| crystal | space group | case | method | mean density of states in a window of roughly ±0.2 eV centred on E_F [states/eV per atom] | E_strained − E_unstrained [meV atom⁻¹] | half-trace of the in-plane stress tensor (compression negative) [GPa] |
|---|---|---|---|---|---|---|
| tetragonal Pd8Ag | I4/mmm | +1.2% isotropic strain within the (001) plane | r2SCAN | 1.685 | 1.794 | 1.310 |